Compound & Space group & Case & Method & Result \\
\hline
orthorhombic NaCo2O4 & Pmmn, #59 & double counting: following, kelvin: 600 & PBEsol+DMFT at 600 K with no U on the anions & magnetic-ion contribution to the states at the poorer edge of the DMFT gap (0 if there is no gap or a wide band sets it) 0.0 % \\
hexagonal TlNbSe2 & P-6m2, #187 & - & DFT (r2SCAN) & shear modulus G 33 GPa; tensile modulus 83 GPa \\
monoclinic Na2BeGeO4 & Pc, #7 & - & DFT (PBE) & computed energy gap 3.71 eV \\
cubic NaCu3TiS4 & P-43m, #215 & - & DFT (PBE) & formation enthalpy -0.82 eV/atom \\